First-principles data

## monoclinic Y₈CoAgAu [#8]
WC results
ΔE_f: -0.27 eV atom⁻¹